SiO2 on Si(001) under 1.5% biaxial tension, Si atom (bonded to 2 O at 1.63 to 1.66 Å and 2 Si at 2.37 to 2.43 Å; 3.8 Å from the defect's centre; 2.1 Å into the Si from the interface) at a Si vacancy (charge 0; 2.1 Å into the Si from the interface) in a stack by PBEsol ΔSCF on HSE06 geometries (remark: atoms' shifts narrowly missed their lab check; one small model of the interface; atoms move off their sites; the frozen core made Si's shifts 12% too large in test molecules) → ΔEB(Si 2p) relative to the same atom in the defect-free system 0.82 eV, contribution of initial-state effects to the silicon 2p XPS shift compared with the same atom without the defect 0.56 eV, final-state (screening) contribution to the Si 2p binding energy shift relative to the same atom in the defect-free structure 0.26 eV
nitrided SiO2 on 4H-SiC(11-20), Si atom (bonded to 4 O at 1.60 to 1.64 Å; 6.1 Å from the defect's centre; 3.5 Å into the amorphous SiO2 from the other interface) at interstitial H (charge +1; 3.1 Å into the amorphous SiO2 from the interface) in a stack by r²SCAN ΔSCF on HSE06 geometries (remark: atoms' shifts narrowly missed their lab check; one small model of the interface; the frozen core made Si's shifts 12% too large in test molecules; includes this model's interface dipole) → ΔBE(Si 2p) vs. the interior average of defect-free 4H-SiC 3.43 eV
monoclinic HfO2(001) on amorphous SiO2, Si atom (bonded to 1 H at 1.46 Å and 3 O at 1.60 to 1.62 Å; bonded to the added H; 2.7 Å into the amorphous SiO2 from the interface) at interstitial H (charge -1; 4.1 Å into the amorphous SiO2 from the interface) in a stack by PBEsol ΔSCF on HSE06 geometries (remark: atoms' shifts narrowly missed their lab check; one small model of the interface; the frozen core made Si's shifts 12% too large in test molecules) → ΔEB(Si 2p) referenced to the average line position inside the a-SiO₂ layer without the defect -1.19 eV, Si 2p ΔBE (initial-state part, ref. mean BE inside a-SiO₂ without the defect) -1.00 eV, screening contribution to the Si 2p binding-energy shift with respect to the average inside the a-SiO₂ without the defect -0.19 eV
SiO2 on Si0.75Ge0.25(001) strained to Si, Si atom (bonded to 1 O at 1.64 Å, 2 Si at 2.33 to 2.35 Å and 1 Ge at 2.39 Å; bonded to the added O; 1.0 Å into the Si0.75Ge0.25 from the interface) at a Si dangling bond (backed by two Si and one Ge, a model of the Pb1 centre) with added OH (charge 0; 0.2 Å into the amorphous SiO2 from the interface) in a stack by HSE06 ΔSCF (remark: atoms' shifts narrowly missed their lab check; one small model of the interface; the alloy is an ordered stand-in; the frozen core made Si's shifts 12% too large in test molecules) → ΔEB(Si 2p) relative to the same atom in the defect-free system 0.69 eV
o-Hf₀.₅Zr₀.₅O₂(100) on a-SiO₂, Si atom (bonded to 4 O at 1.53 to 1.78 Å; 2.6 Å from the defect's centre; 3.3 Å into the amorphous SiO2 from the interface) at an O vacancy (charge +2; 3.0 Å into the amorphous SiO2 from the interface) in a stack by HSE06 ΔSCF (remark: atoms' shifts narrowly missed their lab check; one small model of the interface; the alloy is an ordered stand-in; the frozen core made Si's shifts 12% too large in test molecules) → ΔEB(Si 2p) relative to the same atom in the defect-free system 2.02 eV
amorphous SiO2 on amorphous InGaZnO4 (model 2), Si atom (bonded to 3 O at 1.59 to 1.60 Å and 1 F at 1.61 Å; bonded to the added F; 3.4 Å into the amorphous SiO2 from the interface) at an O vacancy with added 2 F (charge 0; 1.8 Å into the amorphous SiO2 from the interface) in a stack by PBEsol ΔSCF on HSE06 geometries (remark: atoms' shifts narrowly missed their lab check; one small model of the interface; the frozen core made Si's shifts 12% too large in test molecules) → ΔEB(Si 2p) relative to the same atom in the defect-free system 1.02 eV, contribution of initial-state effects to the silicon 2p XPS shift compared with the same atom without the defect 0.83 eV, final-state (screening) contribution to the Si 2p binding energy shift relative to the same atom in the defect-free structure 0.19 eV
SiO₂/GaN system (polar GaN orientations), Si atom (bonded to 4 O at 1.57 to 2.04 Å; 4.3 Å from the defect's centre; 2.5 Å into the amorphous SiO2 from the interface at the Ga face (0001) of GaN) at an O vacancy with added H (charge +3; 1.6 Å into the amorphous SiO2 from the interface at the Ga face (0001) of GaN) in a stack by HSE06 ΔSCF (remark: atoms' shifts narrowly missed their lab check; one small model of the interface; atoms move off their sites; the passivant doesn't stay bonded at the defect; the frozen core made Si's shifts 12% too large in test molecules) → ΔEB(Si 2p) relative to the same atom in the defect-free system 2.63 eV